Simulation summary

crystal & space group & theory & remark & energy of mixing from SrCdSbBr and BaCdSbBr in the R-3m structure [meV/atom] \\
\hline
Ba₃SrCd₄Sb₄Br₄ & Pm & PET-MAD-S 1.6 (machine-learned potential) & doubtful & -0.991 \\
BaSrCd₂Sb₂Br₂ & P2/m & r2SCAN & doubtful: it includes the strain energy of another functional's geometry & -0.038 \\